Calculated properties

* CICO adsorbed on Ru(0001): optB88-vdW//rev-vdW-DF2 (remark: the same calculation in rev-vdW-DF2 missed its lab check; some starts fell apart, so it may be short-lived) ΔE_form (ref. H2O(g), CH4(g), HI(g), H2(g)) 5.21 eV